According to r2SCAN+rVV10, polar o-Hf$_{0.5}$Zr$_{0.5}$O$_2$ with 12.5% of the cations replaced by Ti (Hf$_{14}$Zr$_{14}$Ti$_4$O$_{64}$ SQS (one configuration), (111) film strained biaxially by -2%, collective polarization reversal with role reversal of polar and spacer layers) has an average anion displacement during polarization switching, measured against the cations of 0.603 Å and a path-averaged effective charge of an anion of -1.98 e.
At the r2SCAN+rVV10 level, polar orthorhombic (Pca21) Hf0.5Zr0.5O2 with Sr on 6.25% of the cation sites and Ta on 12.5% of the cation sites (stress-free, one quasi-random Hf13Zr13Ta4Sr2O64 cell, uniform polarization reversal with the polar and spacer layers swapping roles) shows an average anion displacement during polarization switching, measured against the cations of 0.538 Å and a path-averaged effective charge of an anion of -1.98 e.